Calculated properties

[r²SCAN+rVV10] SrFeP (P4/nmm): states at the Fermi level = 0.46 per eV per atom
[r2SCAN] V2Ni5Pt5 (C2/m): plasma frequency = 2.72 eV, rms Fermi velocity = 2.00 ×10⁵ m/s, resistivity times mean free path = 15.4 ×10⁻¹⁶ Ω m², lowest plasma frequency = 2.52 eV, highest plasma frequency = 2.98 eV, resistivity times mean free path along best axis = 12.6 ×10⁻¹⁶ Ω m²
[r²SCAN+U] YMg30VO32 (P4/mmm): mean Bader basin volume (Y) = 11.1 Å³, mean Bader basin volume (Mg) = 4.6 Å³, mean Bader basin volume (V) = 9.6 Å³, mean Bader basin volume (O) = 14.4 Å³
[r²SCAN+rVV10 shifted to the HSE06 gap] C16H9NO6 (Pc): refractive index at 589 nm (along b) = 1.88, refractive index at 589 nm (nearly perpendicular to the bc plane) = 1.99, refractive index at 589 nm (at 4° from c) = 2.18
[r2SCAN] ScCu4Si2 (R-3m): mean Bader charge (Sc) = 1.60 e, mean Bader charge (Cu) = -0.18 e, mean Bader charge (Si) = -0.45 e
[r2SCAN] Pt3Se4 (Fd-3m): bulk modulus = 118 GPa
[r²SCAN shifted to the HSE06 gap] CaZnP2O7 (P21/c): onset of direct absorption at 1 per μm = 7.54 eV, calculated onset above band gap = 0.87 eV, onset of direct absorption at 10 per μm = 8.32 eV, direct absorption at 589 nm = 0.00 per μm, efficiency of an ideal solar cell 0.5 μm thick by direct absorption = 0.0 %
[r²SCAN+rVV10] C12H14Cl2O4 (C2/c): nearest neighbours (C–H) = 1.09 Å, nearest neighbours (C–O) = 1.22 Å, nearest neighbours (C–C) = 1.36 Å, nearest neighbours (C–Cl) = 1.72 Å
[r2SCAN] Chevrel-phase NaMo6Se8: absorption of a small sphere in water (400 to 700 nm) = 7.0 μm²/μm³, absorption of a small sphere in water (700 to 1350 nm) = 3.4 μm²/μm³
[r2SCAN] CaMgAuIn (Cmc21): quadrupole coupling size (Mg) = 4.32 MHz, highest NQR line (Mg) = 1.24 MHz, field gradient Vzz (In) = -4.39 ×10²¹ V/m², field gradient's asymmetry (In) = 0.01, quadrupole coupling size (In) = 82.0 MHz, highest NQR line (In) = 13.7 MHz
[r²SCAN+rVV10] Ag2Te2Se (P-1): electrons per atom (filled shells, Ag 4d) = 9.8, band centre from the Fermi level (filled shells, Ag 4d) = -4.37 eV, electrons per atom (filled shells, Te 5s) = 1.9, band centre from the Fermi level (filled shells, Te 5s) = -11.25 eV, electrons per atom (filled shells, Te 5p) = 4.3, band centre from the Fermi level (filled shells, Te 5p) = -3.00 eV
[r2SCAN] SrPtF6 (P-31c): bulk modulus = 18 GPa
[r²SCAN+U] Sr3Mn2NbO9 (P-3m1): mean Bader charge (Sr) = 1.63 e, mean Bader charge (Mn) = 1.94 e, mean Bader charge (Nb) = 2.82 e, mean Bader charge (O) = -1.29 e
[r²SCAN+rVV10] Ba2SnP2 (P21/c): electrons per atom (filled shells, Ba 5p) = 6.0, band centre from the valence band top (filled shells, Ba 5p) = -13.24 eV, electrons per atom (filled shells, Sn 5s) = 1.4, band centre from the valence band top (filled shells, Sn 5s) = -7.48 eV, electrons per atom (filled shells, Sn 5p) = 2.7, electrons per atom (filled shells, P 3p) = 4.5
[HSE06] AgPdF4 (P21/c): calculated least direct gap = 1.29 eV
[r2SCAN] Ca5Al4 (C2/m): reflectance (450 nm) = 50 %, reflectance (550 nm) = 64 %, reflectance (633 nm) = 59 %, reflectance (650 nm) = 59 %
[r²SCAN + spin-orbit coupling] C4H6N2O7SSr (P-1): valence spin splitting = 0.00 meV, valence spin splitting coefficient α = 0.00 eV Å, conduction spin splitting = 0.00 meV, conduction spin splitting coefficient α = 0.00 eV Å
[r2SCAN] Ti3Ni2Au (P-3m1): plasma frequency = 1.97 eV, rms Fermi velocity = 1.82 ×10⁵ m/s, resistivity times mean free path = 26.3 ×10⁻¹⁶ Ω m², lowest plasma frequency = 1.94 eV, highest plasma frequency = 2.05 eV, resistivity times mean free path along best axis = 25.3 ×10⁻¹⁶ Ω m²
[r²SCAN+rVV10] Tm(NO3)3 (P21/c): bulk over shear modulus = 1.73, longitudinal sound speed = 3.67 km/s, transverse sound speed = 2.10 km/s, mean sound speed = 2.33 km/s, Debye temperature = 305 K, minimum lattice thermal conductivity = 0.85 W/(m K)
[r2SCAN] Mg3Zn2As4 (C2/m): colour CIELAB (L*) = 67, colour CIELAB (a*) = 0.00, colour CIELAB (b*) = -6, colour CIELAB (C*) = 6
[r²SCAN+rVV10] Sr4SbAsO (I4mm): electron mass (in the ab plane) = 0.21 m_e, electron mass (along c) = 0.94 m_e
[r²SCAN+rVV10] BaPbGeS4 (P21/m): field gradient Vzz (Ba) = 4.16 ×10²¹ V/m², field gradient's asymmetry (Ba) = 0.74, quadrupole coupling size (Ba) = 23.8 MHz, highest NQR line (Ba) = 12.9 MHz, field gradient Vzz (Pb) = 18.5 ×10²¹ V/m², field gradient's asymmetry (Pb) = 0.22
[r2SCAN] Ti2Ni2RhIrAl2 (P-4m2): bulk over shear modulus = 2.50, longitudinal sound speed = 5.95 km/s, transverse sound speed = 3.04 km/s, mean sound speed = 3.41 km/s, Debye temperature = 426 K, minimum lattice thermal conductivity = 1.2 W/(m K)
[r2SCAN] Ta2V3P2 (C2/m): mean Bader basin volume (Ta) = 15.9 Å³, mean Bader basin volume (V) = 10.8 Å³, mean Bader basin volume (P) = 16.7 Å³